Within DFT-PBEsol, the (100) surface plane of Bi₂O₂S [#58] (slab thickness = 7.6 Å) is found to have a valence band maximum below the vacuum level of 4.97 eV.

Within AM05, ordered PbS₀.₇₅Te₀.₂₅ [#65] is found to have a calculated largest eigenvalue gap in the neighborhood of the Fermi level of 0.242 eV and a calculated HOMO-LUMO energy gap ΔE_HL of 0.242 eV.

Within AM05, hexagonal WC [P-6m2] is found to have a DOS near E_F (about ±0.4 eV) of 0.169 states/eV per atom.

Within DFT-PBEsol, Ag₇AuCuSn₂ [#8] (remark: doubtful: the cell and its end members may not have kept one structure) is found to have an E_mix (ref. Au₈CuSn₂ and Ag₈CuSn₂, both C2/m) of -8.724 meV/atom.